[rev-vdW-DF2] FeNiI4 in C2/m: average of the 3 shortest interatomic distances from the I site = 2.764 Å
[rev-vdW-DF2] PbSnI4 in C2/m: average of the 3 shortest interatomic distances from the I site = 3.227 Å